1. AlSb (No. 216), coherent twin boundary with (111) as the twin plane, rotation twin, repeat distance 36 Å along the normal: HSE06 on r²SCAN geometries (remark: not checked against measurements) calculated band gap without the fault 1.767 eV